Simulation summary

With LAK + Boltzmann transport with a constant mean free path, we obtain for ThCr2Si2-type SrCo2Si2 (r2SCAN structure) (remark: the same calculation in r2SCAN missed its lab check; the mean Hall coefficient's sign depends on the scattering that is assumed) an apparent carrier concentration from the magnitude of the mean Hall coefficient at 295 K of 7.48 ×10²² cm⁻³ and a 295 K Hall mobility per nm of MFP of 0.389 cm²/Vs.
Calculations on Ca5Au2 (C2/c, #15) (r2SCAN structure, axes b < c < a) with PBEsol + Boltzmann transport with a constant mean free path (remark: the same calculation in r2SCAN missed its lab check; the mean Hall coefficient's sign depends on the scattering that is assumed) yield an apparent carrier concentration from the magnitude of the mean Hall coefficient at 295 K of 3.93 ×10²² cm⁻³ and a 295 K Hall mobility per nm of MFP of 0.693 cm²/Vs.
Calculations on Hf2S (P63/mmc, #194) (r2SCAN structure) with HSE06 + Boltzmann transport with a constant mean free path (remark: the same calculation in r2SCAN missed its lab check) yield an apparent carrier concentration from the magnitude of the mean Hall coefficient at 295 K of 0.643 ×10²² cm⁻³ and a 295 K Hall mobility per nm of MFP of 3.59 cm²/Vs.
With LAK + Boltzmann transport with a constant mean free path, we obtain for Y3Pd2 (R-3, #148) (r2SCAN structure) (remark: the same calculation in r2SCAN missed its lab check; a lower, magnetic state may exist) an apparent carrier concentration from the magnitude of the mean Hall coefficient at 295 K of 10.6 ×10²² cm⁻³ and a 295 K Hall mobility per nm of MFP of 0.211 cm²/Vs.
With r2SCAN + spin-orbit coupling + Boltzmann transport with a constant mean free path, we obtain for Lu4Ni13C4 (Cmmm, #65) (r2SCAN structure, axes c < a < b) (remark: the same calculation in r2SCAN missed its lab check) an apparent carrier concentration from the magnitude of the mean Hall coefficient at 295 K of 5.11 ×10²² cm⁻³ and a 295 K Hall mobility per nm of MFP of 0.467 cm²/Vs.
With HSE06 + Boltzmann transport with a constant mean free path, we obtain for BaZn2Si2 (I4/mmm, #139) (r2SCAN structure) (remark: the same calculation in r2SCAN missed its lab check) an apparent carrier concentration from the magnitude of the mean Hall coefficient at 295 K of 0.958 ×10²² cm⁻³ and a 295 K Hall mobility per nm of MFP of 2.11 cm²/Vs.
Calculations on Hf2CoP (P21/m, #11) (r2SCAN structure, axes b < a < c) with PBEsol + Boltzmann transport with a constant mean free path (remark: the same calculation in r2SCAN missed its lab check) yield an apparent carrier concentration from the magnitude of the mean Hall coefficient at 295 K of 12.3 ×10²² cm⁻³ and a 295 K Hall mobility per nm of MFP of 0.346 cm²/Vs.
Calculations on TiAs (P63/mmc, #194) (r2SCAN structure) with LAK + Boltzmann transport with a constant mean free path (remark: the same calculation in r2SCAN missed its lab check) yield an apparent carrier concentration from the magnitude of the mean Hall coefficient at 295 K of 3.30 ×10²² cm⁻³ and a 295 K Hall mobility per nm of MFP of 0.789 cm²/Vs.
Calculations on Zr5Al3C (P63/mcm) (r2SCAN structure) with LAK + Boltzmann transport with a constant mean free path (remark: the same calculation in r2SCAN missed its lab check; so anisotropic that a polycrystal's value can lie far from the mean) yield an apparent carrier concentration from the magnitude of the mean Hall coefficient at 295 K of 4.00 ×10²² cm⁻³ and a 295 K Hall mobility per nm of MFP of 0.968 cm²/Vs.
With HSE06 + Boltzmann transport with a constant mean free path, we obtain for CrB-type ZrAl (Cmcm, #63) (r2SCAN structure, axes a < c < b) (remark: the same calculation in r2SCAN missed its lab check; so anisotropic that a polycrystal's value can lie far from the mean) an apparent carrier concentration from the magnitude of the mean Hall coefficient at 295 K of 1.26 ×10²² cm⁻³ and a 295 K Hall mobility per nm of MFP of 3.74 cm²/Vs.
Calculations on CeMg2Si2-type BaPd2As2 (r2SCAN structure) with HSE06 + Boltzmann transport with a constant mean free path (remark: the same calculation in r2SCAN missed its lab check) yield an apparent carrier concentration from the magnitude of the mean Hall coefficient at 295 K of 3.20 ×10²² cm⁻³ and a 295 K Hall mobility per nm of MFP of 0.855 cm²/Vs.
Calculations on SrTl2 (P63/mmc) (r2SCAN structure) with PBEsol + Boltzmann transport with a constant mean free path (remark: the same calculation in r2SCAN missed its lab check) yield an apparent carrier concentration from the magnitude of the mean Hall coefficient at 295 K of 0.314 ×10²² cm⁻³ and a 295 K Hall mobility per nm of MFP of 5.57 cm²/Vs.
With PBEsol + Boltzmann transport with a constant mean free path, we obtain for Mo3S3Br (R-3, #148) (r2SCAN structure) (remark: the same calculation in r2SCAN missed its lab check) an apparent carrier concentration from the magnitude of the mean Hall coefficient at 295 K of 5.39 ×10²² cm⁻³ and a 295 K Hall mobility per nm of MFP of 0.314 cm²/Vs.
Calculations on KSn2 (P63/mmc, #194) (r2SCAN structure) with r2SCAN + spin-orbit coupling + Boltzmann transport with a constant mean free path (remark: the same calculation in r2SCAN missed its lab check) yield an apparent carrier concentration from the magnitude of the mean Hall coefficient at 295 K of 4.21 ×10²² cm⁻³ and a 295 K Hall mobility per nm of MFP of 0.852 cm²/Vs.
With r2SCAN + spin-orbit coupling + Boltzmann transport with a constant mean free path, we obtain for ZrCuGeAs (P4/nmm, #129) (r2SCAN structure) (remark: the same calculation in r2SCAN missed its lab check; so anisotropic that a polycrystal's value can lie far from the mean) an apparent carrier concentration from the magnitude of the mean Hall coefficient at 295 K of 0.510 ×10²² cm⁻³ and a 295 K Hall mobility per nm of MFP of 3.25 cm²/Vs.
Calculations on ZrGe2 (Cmcm) (r2SCAN structure, axes c < a < b) with r2SCAN + spin-orbit coupling + Boltzmann transport with a constant mean free path (remark: the same calculation in r2SCAN missed its lab check; so anisotropic that a polycrystal's value can lie far from the mean) yield an apparent carrier concentration from the magnitude of the mean Hall coefficient at 295 K of 0.269 ×10²² cm⁻³ and a 295 K Hall mobility per nm of MFP of 9.17 cm²/Vs.